Simulation summary

With SCC-DFTB (tight binding), we obtain for Ag [Fm3̄m] (+2.4% uniaxial strain along [110]) an energy relative to the unstrained cell of 1.540 meV/atom and a uniaxial stress, positive in tension of 1.073 GPa.

With LDA, we obtain for BeBr2 [Ibam] (-3.6% uniaxial strain along [001], other dimensions held) an energy relative to the unstrained cell of 6.093 meV/atom and a uniaxial stress, positive in tension of -2.047 GPa.

With EAM (force field), we obtain for PtNi₂ [P2/m] (+1.5% biaxial strain in the (001) plane, other dimensions held) an energy relative to the unstrained cell of 7.387 meV/atom and a mean in-plane stress, positive in tension of 6.358 GPa.

Calculations on monoclinic GaAlO₃ (+3.6% biaxial strain in the (010) plane, other dimensions held) with MACE-MPA-0+D3(BJ) (machine-learned potential) yield an energy relative to the unstrained cell of 32.00 meV/atom and a mean in-plane stress, positive in tension of 12.87 GPa.

With MACE-MPA-0 (machine-learned potential), we obtain for Sr₂TiNbO₆ [I4/m] (-2% uniaxial strain along [100]) an energy relative to the unstrained cell of 3.338 meV/atom and a uniaxial stress, positive in tension of -4.186 GPa.

Calculations on B20 OsSi (-2% biaxial strain in the (111) plane) with r2SCAN yield an energy relative to the unstrained cell of 17.60 meV/atom and a mean in-plane stress, positive in tension of -10.68 GPa.

Calculations on chalcopyrite CuGaSe₂ [I4̄2d] (+3% biaxial strain in the (001) plane) with PBE yield an energy relative to the unstrained cell of 9.073 meV/atom and a mean in-plane stress, positive in tension of 2.096 GPa.

Calculations on HfZrW₃Ti₃Si₈ [Pmm2] (-1.2% biaxial strain in the (001) plane) with PBE (remark: doubtful) yield an energy relative to the unstrained cell of 4.126 meV/atom.

With vdW-DF-cx, we obtain for HfSnS₄ [P3̄m1] (+2.4% biaxial strain in the (0001) plane) an energy relative to the unstrained cell of 12.06 meV/atom and a mean in-plane stress, positive in tension of 3.488 GPa.

Calculations on Ta₂W₃ [Fmmm] (+2% uniaxial strain along [100]) with EAM (force field) yield an energy relative to the unstrained cell of 5.258 meV/atom and a uniaxial stress, positive in tension of 5.011 GPa.

Calculations on Zr₇P₄O₈ [P1̄] (+1.5% uniaxial strain along [010]) with r2SCAN yield an energy relative to the unstrained cell of 1.125 meV/atom and a uniaxial stress, positive in tension of 1.597 GPa.

Calculations on ZnSiO3 [R32] (-1% biaxial strain in the (0001) plane) with rigid-ion Morse (force field) yield an energy relative to the unstrained cell of 2.769 meV/atom and a mean in-plane stress, positive in tension of -5.040 GPa.